PBE predicts that TaNbO$_5$ [Cmcm, orthorhombic] has a formation energy from the elements of -2.64 eV atom⁻¹.

PBE+D3(BJ) gives ordered NbS$_{1.5}$Se$_{0.5}$ [P3m1, trigonal] a formation energy from the elements of -1.09 eV atom⁻¹.

revPBE predicts that ordered Si$_{0.75}$Ge$_{0.25}$O$_2$ [P2, monoclinic] (remark: doubtful: it includes the strain energy of another functional's geometry) has a formation energy from the elements of -2.09 eV atom⁻¹.

PBE gives Nd$_3$Mn$_2$Ga$_5$Sn$_4$ [Immm, orthorhombic] a formation energy from the elements of -0.36 eV atom⁻¹.

r²SCAN gives TiMoN2 [P3m1] (remark: doubtful: it includes the strain energy of another functional's geometry) a formation energy from the elements of -1.09 eV atom⁻¹.

PBEsol gives WSO$_6$ [P4mm, tetragonal] a formation energy from the elements of -1.39 eV atom⁻¹.

PBEsol predicts that TaNb$_2$P$_3$ [Immm, orthorhombic] has a formation energy from the elements of -0.65 eV atom⁻¹.

MACE-MPA-0 (machine-learned potential) predicts that LaMgBiSb [P4/nmm, tetragonal] has a formation energy from the elements of -0.72 eV atom⁻¹.

WC predicts that CoCu [P-6m2, hexagonal] has a formation energy from the elements of 0.16 eV atom⁻¹.

PBE predicts that Sc$_2$O$_2$S [I4/mmm, tetragonal] has a formation energy from the elements of -2.89 eV atom⁻¹. As measured, Sc2O2S (hexagonal, P63/mmc) has a formation enthalpy of -1828 kJ/mol (298 K).

PBE gives LuTi$_2$S$_4$I [P4/mmm, tetragonal] a formation energy from the elements of -1.31 eV atom⁻¹.

revPBE gives ordered CdSe$_{0.5}$Te$_{0.5}$ [P-6m2, hexagonal] (remark: doubtful: it includes the strain energy of another functional's geometry) a formation energy from the elements of -0.36 eV atom⁻¹.